Formula	Symmetry	System	Functional	Remark	Result
1T-titanium(IV) selenide	-	-	LDA	-	density of states within about 0.4 eV of the Fermi level 0.386 states/eV per atom
full-Heusler TaFe<sub>2</sub>Al	Fm-3m	+1.6% equibiaxial strain in (110)	PBEsol+SOC	doubtful: the gap is so narrow that the bands may be crossed or inverted	calculated smallest direct gap 0.074 eV
indium gallium aluminum phosphide (InGa<sub>3</sub>Al<sub>2</sub>P<sub>6</sub>)	Pmm2	-	r²SCAN+D4+SOC	doubtful: it includes the strain energy of another functional's geometry	formation energy -0.55 eV per atom
intermetallic La<sub>4</sub>RuCu	Cmmm	-	HSE	-	density of states within about 0.2 eV of the Fermi level 1.117 states/eV per atom